[PBEsol] KSr2VO5 in I4/mcm: theoretical density = 4.20 g/cm³, E_compound − E_competing phases = 90 meV per atom
[r2SCAN] C15 LaOs2, no spin: theoretical density = 14.99 g/cm³, atomization energy per atom = 6.70 eV per atom, N(EF) = 1.069 per eV per atom
[r2SCAN] Pd6In2B in Fm-3m: theoretical density = 10.71 g/cm³, E_compound − E_competing phases = -60 meV per atom, atomization energy per atom = 4.48 eV per atom, N(EF) = 0.38 per eV per atom
[r2SCAN] In3SbTe2 in P-3m1: theoretical density = 6.80 g/cm³, E_compound − E_competing phases = 98 meV per atom, atomization energy per atom = 2.69 eV per atom, N(EF) = 0.25 per eV per atom
[r2SCAN+rVV10] GaAlS3 in Cc: theoretical density = 2.99 g/cm³, E_compound − E_competing phases = 15 meV per atom, atomization energy per atom = 4.23 eV per atom
[r2SCAN+rVV10] CsTaSe3 in P6_3mc: theoretical density = 6.07 g/cm³, E_compound − E_competing phases = 5 meV per atom, atomization energy per atom = 4.62 eV per atom
[r2SCAN] Sr4Ca2Mn2TiGe3O18 in P-3: theoretical density = 5.54 g/cm³, E_compound − E_competing phases = 58 meV per atom, atomization energy per atom = 5.51 eV per atom
[r2SCAN+rVV10] NaLiZnGeO4 in I-4: theoretical density = 4.11 g/cm³, atomization energy per atom = 4.42 eV per atom
[r2SCAN] SrNbO3 in Pnma: theoretical density = 5.80 g/cm³, E_compound − E_competing phases = -1 meV per atom, atomization energy per atom = 6.45 eV per atom, N(EF) = 0.26 per eV per atom
[r2SCAN] ZrRu4Ga3 in R-3m: theoretical density = 10.14 g/cm³, E_compound − E_competing phases = 10 meV per atom, atomization energy per atom = 5.41 eV per atom, N(EF) = 0.70 per eV per atom
[r2SCAN] KVF6 in R-3: theoretical density = 3.04 g/cm³, E_compound − E_competing phases = -114 meV per atom, atomization energy per atom = 4.42 eV per atom
[r2SCAN] HoIrGe in Pnma: theoretical density = 12.96 g/cm³, E_compound − E_competing phases = -38 meV per atom, N(EF) = 0.31 per eV per atom
[r2SCANh] LiAcMg7Zn15N16 in P3m1: theoretical density = 5.90 g/cm³, E_compound − E_competing phases = 59 meV per atom
[r2SCAN+rVV10] Mg(OH)F in P-3m1: theoretical density = 2.73 g/cm³, E_compound − E_competing phases = 73 meV per atom, atomization energy per atom = 4.55 eV per atom; vs experiment: Mg(OH)F (phase not stated): density = 2.743 g/cm³ (X-ray density, X-ray cell volume)
[r2SCAN] Li2HgSiTe2S2 in C2: theoretical density = 4.65 g/cm³, E_compound − E_competing phases = 77 meV per atom, atomization energy per atom = 3.09 eV per atom
[r2SCAN] Nb3V7O20 in P1: theoretical density = 5.03 g/cm³, E_compound − E_competing phases = 13 meV per atom, atomization energy per atom = 6.37 eV per atom, N(EF) = 0.11 per eV per atom
[r2SCAN] Sc2S3 in R-3c: theoretical density = 2.92 g/cm³, atomization energy per atom = 5.54 eV per atom; vs experiment: Sc2S3 (Fddd): density = 2.917 g/cm³ (x-ray), cohesive energy = 5.71 eV per atom (heats of formation)
[r2SCAN] PbZn16Hf15O48 in R3: theoretical density = 8.42 g/cm³, E_compound − E_competing phases = 69 meV per atom, atomization energy per atom = 5.99 eV per atom
[r2SCAN+rVV10] SrPr11MgBr35 in Pm: theoretical density = 5.09 g/cm³, E_compound − E_competing phases = 38 meV per atom
[r2SCAN+rVV10] CaBe4SnO7 in P63mc: theoretical density = 4.39 g/cm³, E_compound − E_competing phases = 2 meV per atom, atomization energy per atom = 6.02 eV per atom
[r2SCAN] RbCu4P2 in R-3m: theoretical density = 5.53 g/cm³, E_compound − E_competing phases = 3 meV per atom, atomization energy per atom = 3.55 eV per atom, N(EF) = 0.23 per eV per atom
[r2SCAN+rVV10] AcN in Fm-3m: theoretical density = 9.54 g/cm³, E_compound − E_competing phases = -165 meV per atom, atomization energy per atom = 5.67 eV per atom
[rev-vdW-DF2] MgSiSe3 in Cmc2_1: theoretical density = 4.01 g/cm³, E_compound − E_competing phases = 34 meV per atom
[r2SCAN+rVV10] Ba2ZrTiS6 in P21/c: theoretical density = 4.30 g/cm³, E_compound − E_competing phases = 23 meV per atom, atomization energy per atom = 5.41 eV per atom